First-principles data

When TaO in Pm-3m (plane: (0 0 1), along: 1 0 0) is calculated with DFT-r2SCAN, the ideal shear strength of the (001) planes along a is 34.0 GPa and the shear strain at the peak stress is 30 %. When B2Co3 in #127 (plane: (0 0 1), along: 1 0 0) is calculated with DFT-r2SCAN, the ideal shear strength of the (001) planes along a is 25.0 GPa and the shear strain at the peak stress is 15 %. When H2HfN4Ta2 in #164 (plane: (0 0 1), along: 1 0 0) is calculated with DFT-r2SCAN, the ideal shear strength of the (001) planes along a is 0.9 GPa and the shear strain at the peak stress is 4 %. When Ru2IrO6 in P42/mnm (plane: (0 0 1), along: 1 0 0) is calculated with DFT-r2SCAN, the ideal shear strength of the (001) planes along a is 36.5 GPa and the shear strain at the peak stress is 35 %.